Computed values

Q: What does r²SCAN+rVV10 give for an orthorhombic K$_{2}$SiAs$_{2}$(100) slab in Ibam, No. 72?
A: The surface energy is 0.37 J/m2.

Task: estimate the r²SCAN+rVV10 result for a hexagonal ErCl$_{3}$(10$\bar{1}$0) slab in P6$_{3}$/mmc, No. 194.
Answer: surface energy 0.06 J/m2